Calculated properties

isolated Li⁰–Ga⁰ atom pair, lowest electronic state found, relative to the separate atoms by scalar-relativistic ωB97M-V (remark: not checked against measurements) => interaction energy (0.3 Å apart) 771.1 eV, interaction energy (0.35 Å apart) 531.5 eV, interaction energy (0.4 Å apart) 383.3 eV, interaction energy (0.45 Å apart) 285.5 eV, interaction energy (0.5 Å apart) 216.7 eV, interaction energy (0.6 Å apart) 127.2 eV
isolated Kr⁰–Zr⁰ atom pair, lowest electronic state found, relative to the separate atoms by scalar-relativistic MP2 (remark: not checked against measurements) => interaction energy (0.8 Å apart) 446.7 eV, interaction energy (0.9 Å apart) 293.1 eV, interaction energy (1 Å apart) 195.4 eV, interaction energy (1.1 Å apart) 132.1 eV, interaction energy (1.2 Å apart) 91.04 eV, interaction energy (1.3 Å apart) 62.00 eV
free pair of neutral tellurium atoms, lowest electronic state found, relative to the separate atoms by scalar-relativistic LDA (remark: not checked against measurements) => interaction energy (0.35 Å apart) 9749.4 eV, interaction energy (0.4 Å apart) 6836.3 eV, interaction energy (0.45 Å apart) 4938.0 eV, interaction energy (0.5 Å apart) 3650.6 eV, interaction energy (0.6 Å apart) 2051.9 eV, interaction energy (0.7 Å apart) 1212.1 eV
isolated Ru⁰–In⁰ atom pair, lowest electronic state found, relative to the separate atoms by scalar-relativistic Hartree-Fock (remark: not checked against measurements) => interaction energy (2.4 Å apart) 0.427 eV